formula, symmetry, case, functional, remark, result
OCl2, No. 141, under 1 GPa, r2SCAN+D3(BJ), -, volume 19.9 Å³ per atom
V5Te4, No. 87, -, OFR2, -, net moment 0.10 μB per atom
MoGa2SbO8, No. 65, -, DFT-PBEsol, not the ground state, net moment 0.08 μB per atom
In4BP5, No. 119, -, GFN1-xTB (tight binding), -, lowest optical phonon at the zone centre (negative if imaginary) 31.11 cm⁻¹